Calculated properties

| Crystal | Symmetry | System | Functional | Result |
|---|---|---|---|---|
| Cu6CoO8Cl | Fm-3m | - | r2SCAN+U | density 5.53 g/cm³; energy above competing phases 0 meV/atom; states at Fermi level 0.17 per eV per atom |
| silver magnesium indium selenide (AgMgInSe3) | Cm | - | r2SCAN | shear modulus 14 GPa; Young's modulus 39 GPa |
| manganese iron silicide (MnFe6Si) | Cmmm | (021)-oriented surface | r2SCAN | surface energy 2.48 J/m² |
| ZnGa4Sb4Te | R3m | carriers: electrons | HSE06 | electron mass in HSE06, in the lightest direction 0.09 mₑ; electron mass in HSE06, in the heaviest direction 0.45 mₑ; assured density-of-states mass of the electrons in HSE06 0.11 mₑ; complexity factor of the electrons in HSE06 1; assured complexity factor of the electrons in HSE06 1; least vertical distance from the electrons' band to the next, near its edge, in HSE06 0.11 eV |